DFT results

compound	space group	system	method	remark	result
amorphous InGaZnO_x (In/Ga/Zn molar ratio 3/2/1)	-	O atom (bonded to 1 In, 1 Ga and 1 Zn; 3.17 Å from the defect) at an O vacancy holding two H (charge +2; as one H on metal and a hydroxyl; the missing O was bonded to 2 In and 1 Zn; nearest metals In at 1.9 Å, Zn at 2.3 Å, In at 2.6 Å, Ga at 2.9 Å and Ga at 3.3 Å)	LAK on r2SCAN geometries	such values missed their lab check; a learned potential made the glass	¹⁷O quadrupolar coupling constant C_Q -4.92 MHz
one Sc atom on free-standing monolayer 1T-ZrS2 with one S vacancy in the upper face	-	-	RPBE on r2SCAN+rVV10 geometries	the same calculation in r2SCAN+rVV10 missed its lab check; may not be converged	transition-state energy relative to the isolated atom, for passage through the sheet -2.48 eV; energy of the penetration transition state referenced to the adatom on the pristine sheet 1.92 eV
pseudomorphic Cu overlayer on Ag(111)	-	-	PBEsol	the same calculation in r2SCAN+rVV10 missed its lab check on wetting	per-atom energy of deposited monolayer 1 relative to the unstrained bulk metal (negative if the film wets the substrate) 0.54 eV; energy cost per atom of growing monolayer 2 from strain-free bulk metal 0.21 eV; energy cost per atom of growing monolayer 3 from strain-free bulk metal 0.21 eV; surface energy change Δγ at 1 ML, with the film metal referenced to its bulk 1.22 J m-2; first-layer binding energy per atom with respect to isolated gas-phase atoms (positive if bound) 3.54 eV; burial energy per atom of the first monolayer, below the substrate's top layer -0.27 eV
aqueous conversion of [Ru(C2H4NO2)(H2O)4]⁺ (octahedral, singlet, ligand bound by 1 amine N and 1 carboxyl O) to [Ru(C2H4NO2)(H2O)5]⁺ (octahedral, singlet, ligand bound by 1 amine N)	-	balanced by liquid water; ligand, in any protonation state: glycinate	LC-ωPBE-D3(BJ)/SMD//B3LYP-D4 with no outer waters	not checked against measurements	ΔG⦵ at 25 °C 39.8 kJ/mol
nitrogen on the oxygen site with added hydrogen near the interface of a-Al2O3 on a-InGaZnO4	-	a-InGaZnO4 side of interface 2, d = 2.7 Å	HSE06	one site in one model; includes a wider rearrangement of the stack; not checked against measurements	binding energy versus interstitial H 4.7 Å into amorphous InGaZnO4, positive if bound, n-type limit with EF at the a-InGaZnO4 CBM 0.14 eV
reaction [RuCl2(CO)3]2(g) + 26/3 SiH2I2(g) → Ru2Si3(s) + 13/3 SiI4(g) + 4/3 SiHCl3(g) + 6 CO(g) + 8 H2(g)	-	-	rev-vdW-DF2	this method missed its lab check, putting depositions too far uphill	reaction energy (electronic) -0.47 eV; free energy change of the reaction at 200 °C, 1 bar of each gas -6.47 eV; free energy change of the reaction at 300 °C, 1 bar of each gas -7.58 eV; free energy change of the reaction at 400 °C, 1 bar of each gas -8.70 eV
reaction Al(CH3)2(Cp)* → Al(CH3)(Cp)* + CH3* on Al/Rh-terminated RhAl(110)	-	-	RPBE//rev-vdW-DF2	this method puts whole depositions too far uphill	ΔEr (each adsorbed species calculated separately) -0.23 eV
3C-SiC	F-43m	Fe on Si's site, in its lowest form at each charge	r2SCAN	not checked against measurements	relaxation volume in charge state 0 2.7 Å³; slope of the defect formation energy versus biaxial strain in the (001) plane (tensile positive) for charge state 0 -51 meV/%; strain derivative of the defect formation energy for uniaxial stress along [110] (tensile strain positive), charge state 0, minimum over defect orientations -27 meV/%; dE_f/dε for uniaxial stress ∥ [110] (ε > 0 in tension, q = 0, max. over orientations) -27 meV/%
Zr(NEt2)4 adsorbed on hydroxylated α-Al2O3(0001), with 15.3 bridging OH per nm²	-	molecular adsorbate, areal density 0.73 nm⁻²	ωB97M-V//r2SCAN+rVV10	not checked against measurements	adsorption energy E_ads (negative = exothermic) -1.33 eV
originally adsorbate-free amorphous InGaZnO4 following oxygen-to-bromine exchange (6.0 O removed per nm², 2 Br added per O removed)	-	reaction O(surface) + 2 HBr(g) → 2 Br(surface) + H2O(g), surface unit cell of 1.16 nm²	r2SCAN+rVV10	not checked against measurements; a rebuilt layer, which a real surface needn't reach; one patch of a glass that a learned potential made	mean reaction energy between zero coverage and this coverage -2.30 eV; mean reaction energy between 3.4 nm⁻² and this coverage -1.52 eV
SiO2 (amorphous, Si-CH3 coverage 4.1 nm⁻²)	-	Cl atom (bonded to Si of the surface) of reacted ZrCl4 (split into Cl3Zr (on O) and Cl (on Si)), areal coverage of 0.69 per square nanometer	PBEsol ΔSCF on r2SCAN+rVV10 geometries	its lab check passed, but had no case like this; one small patch, and a learned potential made the glass; other products may be lower	EB(Cl 2p3/2) (adsorbate-free surface E_vac = 0, calibrated to one experimental line) 204.65 eV
detachment of CH2 from surface-bound Ru(CH2), with both CH2 and Ru staying adsorbed, on Ru(0001)	-	-	r2SCAN+rVV10//rev-vdW-DF2	the same calculation in rev-vdW-DF2 missed its lab check	activation barrier relative to the adsorbed reactant 0.22 eV
p(2×2)-O/Ir(111) (0.25 ML, fcc hollow)	-	surface Ir atom (bonded to O and 9 Ir, and to C of the adsorbate; 1.2 Å below the adsorbate-free surface's top heavy atom; one of 2 alike) beside reacted Mo(CO)6 (split into C5MoO5 (on Ir and O) and CO (on Ir)), areal coverage of 0.98 per square nanometer	r2SCAN on r2SCAN+rVV10 geometries	other products may be lower	Ir Bader charge (ground state) 0.28 e; QTAIM charge of Ir in the presence of the core hole, including the hole's charge 0.12 e; highest minus lowest initial-state Ir 4f7/2 core-level shift (CLS) among like atoms 0.06 eV
C	Fd-3m	O on C's site, charge -2, no free-carrier scattering, 1e20 defects/cm³	r2SCAN + T-matrix and Boltzmann transport	this method missed its lab check on dopants that give free carriers	κL (300 K, boundary MFP 20 nm) 60.8 W/mK; κL (300 K, boundary MFP 100 nm) 156 W/mK; κL (300 K, boundary MFP 1000 nm) 306 W/mK
fcc Rh	-	substitutional Mn dopant (Mn_Rh)	RPBE	the same calculation in PBEsol missed its lab check	isotropic elastic dipole (positive for lattice expansion) -1.0 eV
clean Pt(111)	-	one impact of a neutral 6.8 eV Xe atom, target at 0 K, bombarded at 45° to the normal, line of incidence 1.30 and 0.93 Å from two Pt atoms in the top surface plane, depth zero at the highest host atom, negative on the vacuum side	r2SCAN molecular dynamics	one trajectory, not a mean	kinetic energy (KE) of the substrate atoms at a simulation time of 403.5 fs 1.43 eV
AlN(0001):H	-	reaction Ga(CH3)3(g) + H* → Ga(CH3)2* + CH4(g) (exchange with a surface group; the molecule's C atom bonds to the surface group's H atom, and the rest of the molecule stays on the surface) at a surface Al atom, H adatoms at 0.75 per surface atom, 1.00 nm² cell	r2SCAN+rVV10	other bonds change too	zero-point correction to the activation barrier, from the start of the path -0.12 eV; ZPE correction to the transition state energy, referenced to the separated reactants -0.03 eV
the gas-phase dissociation Hhfac → CF3C(OH)CHCO + CF3	-	parent molecule: hexafluoroacetylacetone (enol)	PBE0-D3(BJ)//ωB97X-D3(BJ)	not checked against measurements	bond dissociation energy at 0 K 3.62 eV
clean Cu(111)	-	C atom (bonded to 2 F and C, and to Cu of the surface; one of 2 alike) of intact adsorbed C2F4, areal coverage of 1.14 per square nanometer	r2SCAN ΔSCF on r2SCAN+rVV10 geometries	not checked against measurements	C 1s XPS chemical shift vs. C bonded to 2 F and C in C2F4 vapor with the adsorbate-free substrate's work function added -4.75 eV; initial-state component of the C 1s binding-energy shift with respect to C bonded to 2 F and another C in the free C2F4 molecule (vacuum-referenced by adding the adsorbate-free surface's work function) -0.96 eV; C 1s final-state shift vs. C bonded to 2 F and one C in gas-phase C2F4 after addition of the adsorbate-free substrate's work function -3.79 eV
free-standing HfO2 slab (parent phase: monoclinic P21/c, orientation: (100), cation layers: 6)	-	1 H2O adsorbed on each surface per 27 Å² cell	LDA on r2SCAN+rVV10 geometries	the same calculation in r2SCAN+rVV10 missed its lab check	surface energy γ (mean of both faces, relative to the crystal and free H2O at 0 K) 0.70 J m-2; [E(slab + n H2O) − E(bare slab) − n E(H2O)]/n -2.262 eV
otherwise H-covered Si(001)-2×1	-	band of the wag of SiH2 bonded to Cl and Ge (one mode per cell) at the reacting site after the step SiH2Cl2(g) → SiH2Cl* + Cl* (at the two atoms of one dimer (bare Si and bare Ge)), 2.4 nm² cell	rev-vdW-DF2	not checked against measurements; the product may have lower forms	absolute IR intensity A per cell (E-field perpendicular to the surface) 140 km/mol
nitrided 4H-SiC/SiO2 stack with (0001) and (000-1) interfaces	-	Si atom (bonded to 3 O at 1.64 to 1.65 Å and 1 Si at 2.53 Å; 1.3 Å from the defect's centre; 5.8 Å into the amorphous SiO2 from the interface at the C face (000-1) of 4H-SiC) at an O vacancy (charge 0; 5.4 Å into the amorphous SiO2 from the interface at the Si face (0001) of 4H-SiC) in a stack	HSE06 ΔSCF	atoms' shifts narrowly missed their lab check; one small model of the interface; the frozen core made Si's shifts 12% too large in test molecules	Si 2p chemical shift relative to the same atom in the absence of the defect -0.62 eV
tetragonal (P42/nmc) Hf0.5Zr0.5O2 with Ge on 6.25% of the cation sites	-	clamped to the polar phase's (001) plane at -1% biaxial strain, in its own lowest orientation, one quasi-random Hf15Zr15Ge2O64 cell	r2SCAN+rVV10	not checked against measurements	ε∞ (mean) 4.85
HMe-amd adsorbed on Ru/Si-terminated CsCl-type RuSi(110)	-	HMe-amd: N,N'-dimethylacetamidine	RPBE//rev-vdW-DF2	the same calculation in rev-vdW-DF2 missed its lab check	E_ads (negative if bound) -0.16 eV; formation energy referenced to gas-phase CH4, NH3 and H2 5.16 eV